First-principles data

compound & symmetry & system & theory & remark & result \\
\hline
wurtzite gallium(III) nitride & P6$_3$mc, hexagonal & interstitial tungsten atom (W$_{i}$), charge +2, spin 1, about Cs symmetry, nucleus: Ga with 4 N at 1.90 to 2.00 Å, 2.84 Å from the atom with the most spin, mean of 2 alike & DD-PBE0 on HSE06 geometries & - & ⁶⁹Ga nuclear quadrupole coupling eQV_zz/h -23.4 MHz; Voronoi spin population of the atom 0.016 electrons \\
rutile (titania) & - & gallium–gallium defect pair (GaTi–GaTi), charge -1, spin 1/2, about C2 symmetry, nucleus: Ga with 6 O at 1.93 to 2.04 Å, part of the defect, 2.04 Å from the atom with the most spin, mean of 2 alike & DD-PBE0 on HSE06 geometries & this charge is never the stable one & ⁶⁹Ga nuclear quadrupole coupling eQV_zz/h -10.5 MHz; Voronoi spin population of the atom -0.006 electrons \\
β-Ga2O3 & C2/m & K on Ga's site, charge +2, spin 2, on the Ga site with 4 O at a mean 1.84 Å, about C1 symmetry, nucleus: Ga with 6 O at 1.87 to 2.10 Å, 5.26 Å from the atom with the most spin & r2SCAN on HSE06 geometries & a lower, rearranged state exists; the ground state is unsure & ⁶⁹Ga nuclear quadrupole coupling eQV_zz/h -20.0 MHz; Voronoi spin population of the atom -0.008 electrons \\
wurtzite AlN & P63mc & Ga on Al's site next to a vacancy of N, charge +2, spin 1/2, about Cs symmetry, nucleus: Ga with 3 N at 1.89 to 1.90 Å, part of the defect and with the most spin & DD-PBE0 on HSE06 geometries & - & ⁶⁹Ga nuclear quadrupole coupling eQV_zz/h 73.7 MHz; Voronoi spin population of the atom 0.220 electrons \\
4H-carborundum & P6$_3$mc, hexagonal & beryllium–gallium defect pair (BeSi–GaSi), 4H polytype, charge 0, spin 1/2, on the hexagonal site of Si and the hexagonal site of Si, about C1 symmetry, nucleus: Ga with 4 C at 1.97 to 2.09 Å, part of the defect, 3.57 Å from the atom with the most spin & DD-PBE0 on HSE06 geometries & not fully relaxed; probably depends on the cell's size & ⁶⁹Ga nuclear quadrupole coupling eQV_zz/h 36.2 MHz; Voronoi spin population of the atom 0.004 electrons \\
B1 magnesia & - & gallium–scandium defect pair (GaMg–ScMg), charge +1, spin 1/2, about C2v symmetry, nucleus: Ga with 4 O at 2.02 to 2.17 Å, part of the defect and with the most spin & PBEsol on HSE06 geometries & this charge is never the stable one & ⁶⁹Ga nuclear quadrupole coupling eQV_zz/h -5.28 MHz; Voronoi spin population of the atom 0.342 electrons \\
indium gallium zinc oxide & P2/m, monoclinic & iridium-for-gallium substitution (IrGa), Ga and Zn ordered in rows, charge 0, spin 1, about Cs symmetry, nucleus: Ga with 5 O at 1.91 to 2.04 Å, 3.12 Å from the atom with the most spin & hybrid DFT (HSE06) & - & ⁶⁹Ga nuclear quadrupole coupling eQV_zz/h 11.2 MHz; quadrupolar asymmetry parameter η$_Q$ 0.32; Voronoi spin population of the atom -0.002 electrons; PAW-sphere s spin population of the atom -0.002 electrons; p-orbital spin population in the atom's PAW sphere -0.001 electrons \\
α-aluminium oxide & - & carbon–gallium defect pair (CO–GaAl), charge +3, spin 1/2, about C1 symmetry, nucleus: Ga with 5 O at 1.91 to 2.05 Å and 1 C at 2.12 Å, part of the defect, 2.12 Å from the atom with the most spin & hybrid DFT (HSE06) & - & ⁶⁹Ga nuclear quadrupole coupling eQV_zz/h 19.2 MHz; quadrupolar asymmetry parameter η$_Q$ 0.15; Voronoi spin population of the atom 0.034 electrons; PAW-sphere s spin population of the atom 0.006 electrons; p-orbital spin population in the atom's PAW sphere 0.018 electrons; integrated d spin density inside the atomic PAW sphere 0.016 electrons \\